PBEsol run on Mn2RhPb (I-4m2), (112) facet finished: surface energy = 1.14 J/m²